formula, symmetry, functional, result
monoclinic Y₂Ru₂Sn₂C, C2/m, r²SCAN, Bader partial charge averaged over Y sites 1.72 e; Bader partial charge averaged over Ru sites -0.57 e; Bader partial charge averaged over Sn sites -0.56 e; Bader partial charge averaged over C sites -1.17 e
monoclinic CoRuTe₄, P2₁/c, r²SCAN, Bader partial charge averaged over Co sites 0.27 e; Bader partial charge averaged over Ru sites -0.05 e; Bader partial charge averaged over Te sites -0.06 e
monoclinic BaCeCl₅, C2/c, r²SCAN+U, Bader partial charge averaged over Ba sites 1.66 e; Bader partial charge averaged over Ce sites 2.12 e; Bader partial charge averaged over Cl sites -0.76 e
orthorhombic Rh₂CuZn₈, Immm, r²SCAN, Bader partial charge averaged over Rh sites -0.75 e; Bader partial charge averaged over Cu sites -0.36 e; Bader partial charge averaged over Zn sites 0.23 e
rhombohedral Li₂HgCdI₆, R3, r²SCAN+rVV10, Bader partial charge averaged over Li sites 0.90 e; Bader partial charge averaged over Hg sites 0.48 e; Bader partial charge averaged over Cd sites 0.89 e; Bader partial charge averaged over I sites -0.53 e
tetragonal CrNiIr₂, I4/mmm, r²SCAN, Bader partial charge averaged over Cr sites 1.07 e; Bader partial charge averaged over Ni sites 0.17 e; Bader partial charge averaged over Ir sites -0.62 e
cubic Ba₂ScTaSe₆, Fm3̄m, r²SCAN+rVV10, Bader partial charge averaged over Ba sites 1.54 e; Bader partial charge averaged over Sc sites 1.77 e; Bader partial charge averaged over Ta sites 2.04 e; Bader partial charge averaged over Se sites -1.15 e
monoclinic Zr₂NiGa₃, Cm, r²SCAN, Bader partial charge averaged over Zr sites 1.43 e; Bader partial charge averaged over Ni sites -0.87 e; Bader partial charge averaged over Ga sites -0.66 e
triclinic C₁₂H₁₅ClN₂O₅, P1̄, r²SCAN+rVV10, Bader partial charge averaged over C sites 0.33 e; Bader partial charge averaged over H sites 0.36 e; Bader partial charge averaged over O sites -1.27 e; Bader partial charge averaged over N sites -1.36 e; Bader partial charge averaged over Cl sites -0.24 e
monoclinic AgNi(CO₃)₂, C2/c, r²SCAN+U, Bader partial charge averaged over Ag sites 1.10 e; Bader partial charge averaged over Ni sites 1.44 e; Bader partial charge averaged over C sites 2.38 e; Bader partial charge averaged over O sites -1.22 e
orthorhombic Mg₄AuBi, Pmc2₁, r²SCAN, Bader partial charge averaged over Mg sites 1.49 e; Bader partial charge averaged over Au sites -3.52 e; Bader partial charge averaged over Bi sites -2.42 e
Ti11Co4Ga9, Cmmm, r²SCAN, Bader partial charge averaged over Ti sites 1.15 e; Bader partial charge averaged over Co sites -1.30 e; Bader partial charge averaged over Ga sites -0.83 e
HfTi2InB, P4/mmm, r²SCAN, Bader partial charge averaged over Hf sites 1.34 e; Bader partial charge averaged over Ti sites 1.26 e; Bader partial charge averaged over In sites -1.47 e; Bader partial charge averaged over B sites -2.40 e
monoclinic CeGeI₆, C2/m, r²SCAN+rVV10, Bader partial charge averaged over Ce sites 1.83 e; Bader partial charge averaged over Ge sites 0.79 e; Bader partial charge averaged over I sites -0.44 e
Mg4PdPt2Au, R-3m, r²SCAN, Bader partial charge averaged over Mg sites 1.62 e; Bader partial charge averaged over Pd sites -1.22 e; Bader partial charge averaged over Pt sites -1.92 e; Bader partial charge averaged over Au sites -1.41 e
cubic K₂CoF₆, Fm3̄m, r²SCAN+U, Bader partial charge averaged over K sites 0.91 e; Bader partial charge averaged over Co sites 1.98 e; Bader partial charge averaged over F sites -0.63 e